{"compound": "Ta2NbW5", "space_group": "I4/mmm", "method": "rev-vdW-DF2", "remark": "doubtful: it includes the strain energy of another functional's geometry", "formation energy [eV atom⁻¹]": -0.1}
{"compound": "MnNiV2O7", "space_group": "C2", "method": "PBEsol", "remark": "not the ground state", "formation energy [eV atom⁻¹]": -1.9}
{"compound": "PtCo2Rh3Al6", "space_group": "Cmmm", "method": "LDA", "remark": "doubtful: it includes the strain energy of another functional's geometry", "formation energy [eV atom⁻¹]": -0.9}
{"compound": "CrIr2", "space_group": "P-62m", "method": "HSE06", "remark": "doubtful: it includes the strain energy of another functional's geometry", "formation energy [eV atom⁻¹]": 0.2}